Computed values

At the r²SCAN+SOC level, a (1 1 0)-oriented surface of Ta$_2$WRu in P4/mmm (11.2 Å film) shows an E$_{vac}$ − E$_F$ of 4.73 eV.